{"compound": "c-In₂O₃", "system": "F_O–C_O complex, charge 0, spin 1/2, about C1 symmetry, nucleus: In with 4 O at 2.11 to 2.23 Å and 1 C at 2.17 Å, 2.17 Å from the atom with the most spin", "method": "r2SCAN on HSE06 geometries", "remark": "this charge is never the stable one; the isotropic part lacks core polarization", "¹¹⁵In isotropic hyperfine constant [MHz]": 46.0, "anisotropic ¹¹⁵In hyperfine interaction constant b (A∥ = a + 2b) [MHz]": 17.4}